Computed values

## ordered MnTe₀.₃₇₅Se₀.₆₂₅ [Cm]
LDA results
remark: not the ground state
mean density of states in a window of roughly ±0.4 eV centred on EF: 0.937 states/eV per atom
spin polarization around the Fermi energy: -6.95 %
maximum spin magnetic moment on a single atom: 3.042 μ_B

## Y₆IrS₁₂ [R-3]
PBEsol results
mean density of states in a window of roughly ±0.4 eV centred on EF: 0.711 states/eV per atom
spin polarization around the Fermi energy: -5.84 %

## Ti₆C₃S₂ [C2/m], under biaxial strain of -2% in the (100) plane
HSEsol results
mean density of states in a window of roughly ±0.4 eV centred on EF: 0.346 states/eV per atom
E(ε) − E(0): 10.76 meV atom⁻¹
mean in-plane normal stress in the tension-positive convention: -6.910 GPa

## In₃NAsSb [Cm], Cm-ordered, unlike-pair fraction 67%
LDA results
mean density of states in a window of roughly ±0.4 eV centred on EF: 0.195 states/eV per atom

## Mn₃Cr₅Fe₃Si₅ [R3m], under biaxial strain of -1.5% in the (0001) plane
PBEsol results
remark: doubtful: the cells may be in different spin or electronic states, so their differences needn't come from the stated change
mean density of states in a window of roughly ±0.4 eV centred on EF: 0.899 states/eV per atom

## Ca₈Zn₆AlCd [Cmmm]
BEEF-vdW results
mean density of states in a window of roughly ±0.4 eV centred on EF: 0.670 states/eV per atom

## Au9Zn2 [C2/m]
PBEsol results
mean density of states in a window of roughly ±0.4 eV centred on EF: 0.282 states/eV per atom

## Hf₄Fe₄Cu₂Rh₂AlIn₃ [Fmm2], +1% biaxial strain in (001), no Poisson relaxation
HSE06 results
mean density of states in a window of roughly ±0.4 eV centred on EF: 0.259 states/eV per atom
spin polarization around the Fermi energy: 10.60 %

## TiNb₂AlC₂ [P6₃/mmc]
SOGGA results
mean density of states in a window of roughly ±0.4 eV centred on EF: 0.297 states/eV per atom

## TaW3S5Te3 [P3m1], -2.25% biaxial strain in the (0001) plane
HSE06+D3(BJ) results
mean density of states in a window of roughly ±0.4 eV centred on EF: 0.165 states/eV per atom

## NpSn₃ [Pm-3m], under biaxial strain of +1.5% in the (001) plane
LDA results
mean density of states in a window of roughly ±0.4 eV centred on EF: 1.729 states/eV per atom
maximum spin magnetic moment on a single atom: 3.644 μ_B
E(ε) − E(0): 4.017 meV atom⁻¹
mean in-plane normal stress in the tension-positive convention: 1.654 GPa
lab value: unstrained NpSn3 (AuCu3 type, Pm-3m): ordered moment 0.3 μB (for Np, Mössbauer resonance)

## La₂Cu₂O₅ [Pbam]
optB88-vdW results
mean density of states in a window of roughly ±0.4 eV centred on EF: 0.247 states/eV per atom